DFT results

kotulskite (PdTe) (space group P63/mmc), compare: mixture | RPBE against the same mixture | E_RPBE(compound) − E_RPBE(competing-phase mixture) 18 meV per atom
Li2CaF4 (space group I4/mmm), compare: mixture | RPBE against the same mixture | E_RPBE(compound) − E_RPBE(competing-phase mixture) 21 meV per atom
cubic calcium zirconium hexafluoride (space group Fm-3m), compare: mixture | RPBE against the same mixture | E_RPBE(compound) − E_RPBE(competing-phase mixture) -126 meV per atom
TaVH3 (space group P4/nmm), compare: mixture | RPBE against the same mixture | E_RPBE(compound) − E_RPBE(competing-phase mixture) 8 meV per atom
LiBePdBr5 (space group Pm), compare: mixture | RPBE against the same mixture | E_RPBE(compound) − E_RPBE(competing-phase mixture) 14 meV per atom
Li2TmTl5 (space group P4/mmm), compare: mixture | RPBE against the same mixture | E_RPBE(compound) − E_RPBE(competing-phase mixture) 40 meV per atom
RbZrCl5 (space group C2/m), compare: mixture | RPBE against the same mixture | E_RPBE(compound) − E_RPBE(competing-phase mixture) 48 meV per atom
ZnAl2 (space group Pnma), compare: mixture | RPBE against the same mixture | E_RPBE(compound) − E_RPBE(competing-phase mixture) 31 meV per atom